crystal & symmetry & theory & remark & ΔE_mix vs. P3m1 Ga3SbAs2 and P3m1 Al3SbAs2 [meV per atom] \\
\hline
Al3Ga3Sb2As4 & #156 & optB88-vdW & doubtful: it includes the strain energy of another functional's geometry & 3.256 \\
Al5GaSb2As4 & #156 & optB88-vdW & doubtful: it includes the strain energy of another functional's geometry & 9.726 \\